{"compound": "monoclinic ordered Cd₀.₅Hg₀.₂₅Zn₀.₂₅Te", "space_group": "Pm, #6", "system": "Hg_Te (q = 0) (next to 1 Cd, 1 Hg and 2 Zn), supercell size: 32 atoms", "method": "DFT-LDA", "computed max. energy gap near EF [eV]": 0.456, "computed energy of the lowest unoccupied state relative to the highest occupied state [eV]": 0.456}
{"compound": "tetragonal Be₂SrP₂", "space_group": "I4/mmm, #139", "method": "HSE06 hybrid DFT", "computed max. energy gap near EF [eV]": 1.322, "computed energy of the lowest unoccupied state relative to the highest occupied state [eV]": 1.322}
{"compound": "monoclinic NbCl₃Br", "space_group": "C2/m, #12", "method": "HSEsol", "computed max. energy gap near EF [eV]": 1.959, "computed energy of the lowest unoccupied state relative to the highest occupied state [eV]": 1.959}
{"compound": "rhombohedral potassium niobate", "space_group": "R3m, #160", "method": "ωB97X", "computed max. energy gap near EF [eV]": 8.671, "computed energy of the lowest unoccupied state relative to the highest occupied state [eV]": 8.671}
{"compound": "monoclinic ordered Rb₁.₅K₀.₅ZnSn", "space_group": "Pm, #6", "system": "Cs_Rb (site 3 of 3), 1-in-12 replacement", "method": "DFT (PBEsol)", "computed max. energy gap near EF [eV]": 0.399, "computed energy of the lowest unoccupied state relative to the highest occupied state [eV]": 0.399}
{"compound": "trigonal Cd₂MgS₂Te", "space_group": "P3m1, #156", "method": "RS-DDH+SOC", "computed max. energy gap near EF [eV]": 0.950, "computed energy of the lowest unoccupied state relative to the highest occupied state [eV]": 0.950}
{"compound": "orthorhombic Cd₂OS", "space_group": "Cmc2₁, #36", "system": "V_Cd (q = 0) (4-fold site), supercell size: 32 atoms", "method": "HSE06 hybrid DFT", "remark": "doubtful: the run may have ended in a false, metastable or unconverged electronic or spin state", "computed max. energy gap near EF [eV]": 1.161, "computed energy of the lowest unoccupied state relative to the highest occupied state [eV]": 0.000}
{"compound": "trigonal Al₂Ga₄P₅As", "space_group": "P3m1, #156", "system": "Sn_Al (next to 3 As and 1 P), 1-in-6 replacement", "method": "HSE06 hybrid DFT", "computed max. energy gap near EF [eV]": 1.931, "computed energy of the lowest unoccupied state relative to the highest occupied state [eV]": 0.000}